- HgTl in #221: r2SCAN meta-GGA E_form 0.0 eV/atom
- Rb₂CoCl₆ in #225: r2SCAN+U (remark: the magnetic order is undecided) FM stabilisation energy against the most favourable competing order 2.3 meV per magnetic atom
- KCaScS3 in P21/m: r2SCAN+rVV10 volume 23 Å³/atom
- KSb(BO₃)₂ in #167: r2SCAN meta-GGA shear elastic modulus 38 GPa, Young's modulus (Y) 95 GPa